DFT results

α-cristobalite SiO2(101) with 4.9 F per nm², ligand transfer F* + GeCl4 → Cl* + GeFCl3, which hands Cl to a top Si atom (originally bonded to 3 O and 1 F), 1.63 nm² cell
functional: ωB97M-V//r2SCAN+rVV10
remark: r2SCAN+rVV10 missed its lab check on barriers
energy barrier from the adsorbed state: 2.13 eV
transition state energy with respect to the separated reactants: 1.73 eV
backward barrier from the adsorbed product state: 1.42 eV
max_(i<j) (Ej − Ei) along the reaction path, including desorption: 2.13 eV

Si(100)-(2×1), with one H on each dimer atom, reaction Si-H* + SiMe3Cl → Si-Cl* + SiHMe3 (ligand's swap with surface hydrogen), 1.18 nm² cell
functional: HSE06-D3(BJ)//r2SCAN+rVV10
remark: not checked against measurements; the saddle covers only part of the step
energy barrier measured from the adsorbed state: 1.61 eV
ETS relative to separated reactants: 1.18 eV
backward barrier from the adsorbed products: 1.38 eV
ΔE‡_overall, largest rise from any state to a subsequent one, desorption step included: 1.61 eV